Calculated properties

α-cristobalite SiO<sub>2</sub>(101) surface with a single-silanol density of 4.9 nm⁻², reaction O-MoCl4* + HCOOH → O-MoCl3(O2CH)* + HCl (co-reactant's ligand exchange; following O-H* + MoCl5 → O-MoCl4* + HCl; the grafted Mo is bonded to one O of the surface), 1.63 nm² surface cell by HSE06-D3(BJ)//r2SCAN+rVV10 (remark: not checked against measurements) -> adsorption energy prior to reaction, negative for binding -0.81 eV, energy change on going from the separated reactants to the separated products 0.07 eV, energy of reaction from isolated reactants to adsorbed products, before any product desorbs -0.05 eV
beta-Si<sub>3</sub>N<sub>4</sub> (0001) surface, 6.0 NH<sub>2</sub>/nm² + 6.0 NH/nm², reaction N-H* + InMe3 → N-InMe2* + CH4 (first ligand exchange), 1.50 nm² surface cell by HSE06-D3(BJ)//r2SCAN+rVV10 (remark: not checked against measurements) -> adsorption energy prior to reaction, negative for binding -1.15 eV, energy change on going from the separated reactants to the separated products -0.89 eV, reaction energy from separated reactants to separated products, best site found -1.27 eV, energy of reaction from isolated reactants to adsorbed products, before any product desorbs -1.08 eV, energy required to desorb the gaseous product 0.19 eV
otherwise H-saturated Si(110), reaction GeH3CH3(g) → GeH2CH3* + H* (dissociative adsorption) at two bonded surface atoms (bare Si and bare Si), 1.25 nm² surface cell by RPBE//r2SCAN+rVV10 (remark: not checked against measurements) -> adsorption energy prior to reaction, negative for binding 0.07 eV, E(product) − E(separated reactants) -1.66 eV
H-terminated Ge(110), reaction BCl3(g) + H* → BCl2* + HCl(g) (exchange with a surface group; the two bonds swap partners) at a surface Ge atom, 1.36 nm² surface cell by RPBE//r2SCAN+rVV10 (remark: not checked against measurements) -> adsorption energy prior to reaction, negative for binding 0.15 eV, energy change on going from the separated reactants to the separated products 1.03 eV, energy of reaction from isolated reactants to adsorbed products, before any product desorbs 1.06 eV, energy required to desorb the gaseous product -0.03 eV
4H-SiC(0001), with one OH on each top Si atom, reaction O-H* + HfCl4 → O-HfCl3* + HCl (first ligand exchange), 0.98 nm² cell by r2SCAN+rVV10 (remark: not checked against measurements; on the hexagonally stacked one of this polytype's two terraces) -> adsorption energy prior to reaction, negative for binding -1.13 eV, energy change on going from the separated reactants to the separated products -1.04 eV, energy of reaction from isolated reactants to adsorbed products, before any product desorbs -1.43 eV, energy required to desorb the gaseous product 0.39 eV
H-covered Si(001)-2×1, with one Ge atom just under the site, reaction Si3H8(g) + H* → SiH3* + Si2H6(g) (exchange with a surface group; the molecule's Si atom gives one of its own H atoms to the leaving group, and takes the surface's) at a surface Si atom, 2.36 nm² surface cell by r2SCAN+rVV10 (remark: not checked against measurements) -> adsorption energy prior to reaction, negative for binding -0.43 eV, energy change on going from the separated reactants to the separated products -0.23 eV, energy of reaction from isolated reactants to adsorbed products, before any product desorbs -0.52 eV, energy required to desorb the gaseous product 0.30 eV
2×1-reconstructed Si(001), otherwise H-terminated, reaction Ge2H6(g) → GeH3* + GeH3* (dissociative adsorption; GeH3 goes to the Ga atom and GeH3 to the Si atom) at the two atoms of one dimer (bare Si and bare Ga), 2.36 nm² surface cell by HSE06-D3(BJ)//r2SCAN+rVV10 with a ωB97M-V cluster correction (remark: not checked against measurements) -> adsorption energy prior to reaction, negative for binding -0.64 eV, E(product) − E(separated reactants) -1.10 eV
pristine Ag(111) surface, etch step HF(g) → F (on 1 Ag) + H (on 3 Ag) (HF breaking its H-F bond), 1.15 nm² surface cell by r2SCAN+rVV10 (remark: not checked against measurements) -> pre-reaction adsorption energy, negative for a bound state -0.21 eV, energy of the product relative to the separated reactants 0.36 eV
(0001)-oriented α-Al<sub>2</sub>O<sub>3</sub> with a hydroxylated surface, 15.3 bridge-bonded OH per nm², reaction O-H* + CoCp2 → O-Co(C5H5)* + CpH (first ligand exchange), 1.37 nm² surface cell by rev-vdW-DF2//r2SCAN+rVV10 (remark: not checked against measurements) -> adsorption energy prior to reaction, negative for binding -0.66 eV, energy of reaction from isolated reactants to adsorbed products, before any product desorbs 1.41 eV
m-HfO<sub>2</sub>(-111) fluorinated to 18.3 F per nm², ligand transfer F* + SiHCl(CH3)2 → Cl* + SiHF(CH3)2, which hands Cl to a top Hf atom (originally bonded to 5 F and 3 O), 1.31 nm² surface cell by HSE06-D3(BJ)//r2SCAN+rVV10 (remark: not checked against measurements; the starting site has a lower form; the surface is metastable, as it has a lower form) -> pre-reaction adsorption energy, negative for a bound state -0.80 eV, energy of reaction from the isolated reactants to the adsorbed products, without desorption 0.40 eV
clean GaAs(001)-c(4×4)α surface, reaction CBr4(g) → CBr3* + Br* (dissociative adsorption; CBr3 goes to the As atom and Br to the Ga atom) at the two atoms of one dimer (bare Ga and bare As), central dimer of the block, 1.28 nm² surface cell by rev-vdW-DF2//r2SCAN+rVV10 (remark: not checked against measurements) -> adsorption energy prior to reaction, negative for binding -0.71 eV, E(product) − E(separated reactants) -1.83 eV
H-precovered GaN(0001), reaction site excepted, reaction NH3(g) + CH3* → NH2* + CH4(g) (exchange with a surface group; the molecule's H atom bonds to the surface group's C atom, and the rest of the molecule stays on the surface) at a surface Ga atom, H on 3 of every 4 surface atoms, including a neighbouring Ga, 1.05 nm² slab cell by RPBE//r2SCAN+rVV10 (remark: not checked against measurements) -> adsorption energy prior to reaction, negative for binding -1.13 eV, energy change on going from the separated reactants to the separated products -0.61 eV, energy of reaction from isolated reactants to adsorbed products, before any product desorbs -0.03 eV